First-principles data

| compound | case | method | remark | average q_Bader of O bound to 3 cations (P+ face) [e] | d_avg(OH–cation) for 2-fold coordination at the positive polar surface [Å] | avg. Bader partial charge of OH (bound to 2 cations, positive polar surface) [e] |
|---|---|---|---|---|---|---|
| freestanding (101)-oriented HfO2 thin film 8 cation layers thick, cut from the ferroelectric orthorhombic Pca2_1 phase | polar axis [001], NH3-covered surfaces (3 NH3/36 Å² each) | r²SCAN+rVV10 | not checked against measurements; it may have no barrier to the lower form; only metastable | -1.31 | 2.16 | -0.72 |